First-principles data

With PBEsol, we obtain for Si substituting for Pd in B2 PdAl (Pm-3m) (1 in 16) a density of states within about 0.4 eV of the Fermi level of 0.298 states/eV per atom.

Calculations on the Ru_Rh defect in orthorhombic La5Rh2Au (No. 69) (sublattice concentration 1/8) with r2SCAN yield a density of states within about 0.4 eV of the Fermi level of 1.019 states/eV per atom.